DFT results

## β-NaFeO2-type MgSiN₂, (001) biaxial strain, ε_∥ = +1.6%, ε_⊥ = 0
PBEsol+D3 results
harmonic average of the effective mass of holes over crystal directions: 1.374 m_0

## rhombohedral ZnCdGe₂O₆ in R3, No. 146
LDA results
harmonic average of the effective mass of holes over crystal directions: 2.622 m_0

## rhombohedral Ge₅Si₉ in R3m, No. 160, under uniaxial strain of +1.5% in the [0001] direction, other dimensions fixed
PBE results
harmonic average of the effective mass of holes over crystal directions: 0.148 m_0
strain energy per atom: 2.433 meV per atom
uniaxial tensile stress (negative in compression): 2.484 GPa

## WMoS4 in P-6m2, +0.5% biaxial strain in the (0001) plane
GFN1-xTB (tight binding) results
remark: doubtful: it relaxed to a cell whose proportions differ from the given one's by over 8%
harmonic average of the effective mass of holes over crystal directions: 0.706 m_0
strain energy per atom: 0.563 meV per atom
average in-plane stress (tensile positive): 1.040 GPa